DFT results

formula & symmetry & theory & remark & computed E_g [eV] \\
\hline
NaSr2NpTe4 & P2/m & HSE06 & - & 1.55 \\
C17H15ClO2 & P2_1 & HSE06 & - & 2.72 \\
FrHI4 & P-1 & r2SCAN+rVV10 & - & 1.97 \\
Tl3Mg2NiF9 & P-3m1 & HSE06 & - & 4.88 \\
V2Ru2SbAs & Pm & HSE06 & - & 1.07 \\
C10H13ClN2O4S & C2/m & HSE06 & - & 4.10 \\
Na3DyBr6 & R3 & HSE06 & 4f levels left out & 5.74 \\
Sr2BeUS5 & Cmc2_1 & r2SCAN & - & 0.45 \\
Rb4Al2S5 & Pna2_1 & HSE06 & - & 4.26 \\
BiSc3S6 & P2_1/m & GW (G₀W₀@r2SCAN) & - & 2.76 \\
PbVWO6 & C2 & HSE06 & - & 2.34 \\
Ba2Pu2O7 & Imma & HSE06 & - & 2.71 \\